Formula	Symmetry	System	Method	Remark	Result
pyrite-type palladium diselenide	-	(010) surface plane, 6.3-Å-thick slab	revPBE	doubtful	DOS within ~0.2 eV of E<sub>F</sub> 0.273 states/eV per atom
C11b TaNi<sub>2</sub>	-	(110) surface plane, 9.0-Å-thick slab	GGA-PBE	-	DOS within ~0.2 eV of E<sub>F</sub> 0.627 states/eV per atom
D023 ZrAl3	I4/mmm	(100) surface, 4.0 Å film	GGA-PBE	-	DOS within ~0.2 eV of E<sub>F</sub> 0.686 states/eV per atom
SmCd	Pm-3m	(110) surface plane, 5.5-Å-thick slab	r2SCAN meta-GGA	-	DOS within ~0.2 eV of E<sub>F</sub> 1.956 states/eV per atom; spin polarisation of the electronic states near the Fermi level 59.67 %; maximum local spin moment 5.521 μB
beta-brass (CuZn)	Pm-3m	(110) surface, 10.5 Å film	DFT-LDA	-	DOS within ~0.2 eV of E<sub>F</sub> 0.304 states/eV per atom
FeB-type HfSi	Pnma	(001) surface, 10.4 Å film	GGA-PBE	-	DOS within ~0.2 eV of E<sub>F</sub> 0.626 states/eV per atom
Ti<sub>2</sub>CSi	P2<sub>1</sub>/m	(100) surface plane, 14.0-Å-thick slab	GGA-PBE	-	DOS within ~0.2 eV of E<sub>F</sub> 0.645 states/eV per atom
LaIrSi3	I4mm	(100) surface, 4.3 Å film	GGA-PBE	-	DOS within ~0.2 eV of E<sub>F</sub> 0.654 states/eV per atom